First-principles data

LAK on r2SCAN geometries predicts that Zn$_2$SnO$_4$ (P$_{4122}$) with 1.56% of the O atoms replaced by H (7.7×10²⁰ cm⁻³) (dopants neutral and periodically repeated, neighbours 3 Zn and 1 Sn, cell held at the undoped r2SCAN lattice, Wyckoff site symmetry 1, SOC off) (remark: the same calculation in HSE06 missed its lab check; the Fermi level is uncertain) has a Fermi level above the valence band edge of 3.194 eV and a rise of the absorption edge of 0.924 eV.